ωB97M-V/SMD//B3LYP-D4 gives the 1st TS of Al-N scission in AlN wet etching (etchant H2SO4, water solvent, cluster model Al(OH)2(H2O)-NHAl(OH)2(H2O)) (3 further explicit waters, etchant at 1 mol/L, its parts already together, a path on which the metal first binds the new group; at this point: Al-O forms) a WBI of the Al–N bond to the leaving group of 0.49, an intrinsic atomic orbital (IAO) charge on the Al center of 1.51 e, an IAO charge q(N) of the leaving atom of -1.04 e and a forming-bond Al–O Wiberg index of 0.15.